Simulation summary

## niobium trialuminide (I4/mmm), vacancy-assisted iridium migration, substitutional on the Al site, paired with an Al vacancy, chemical potentials limited by the elemental phases or spontaneous vacancy formation, competing compounds neglected
optB86b-vdW on r2SCAN geometries results
remark: the same calculation in r2SCAN missed its lab check; diffusion in real samples may be far faster
activation energy of diffusion with equilibrium vacancies (Nb-rich): 3.53 eV
activation energy of diffusion with equilibrium vacancies (Al-rich): 4.09 eV

## Si<sub>0.5</sub>Ge<sub>0.5</sub>(001)/SiO<sub>2</sub> interface with Si<sub>0.5</sub>Ge<sub>0.5</sub> pseudomorphically strained to Si, Si dangling bond (backed by two Si and one Ge, a centre of the Pb family) near the interface, 0.9 Å into the Si0.5Ge0.5 from interface 1, total charge 0, reaction: Si• + HCl → Si-Cl + H
HISS results
remark: one path at one site in one model; the released atom ends up bonded, not free; the products have a lower arrangement; not checked against measurements
energy of the final state relative to the neutral dangling bond alone and HCl in the gas: 0.22 eV